Computed values

When a surface Ta atom (bonded to 10 Ta, and to N of the adsorbate; 0.3 Å above the adsorbate-free surface's top heavy atom; one of 2 alike) beside reacted SiH(NMe2)3 (split into C6H18N3Si (on Ta) and H (on Ta)) on bare Ta(110) (coverage 0.81 per nm²) is calculated with r2SCAN+rVV10 (remark: other products may be lower), the min. Ta-Ta bond distance is 2.83 Å, the max. Ta-Ta bond distance is 3.45 Å and the length of the Ta-N bond to the adsorbed species is 2.28 Å.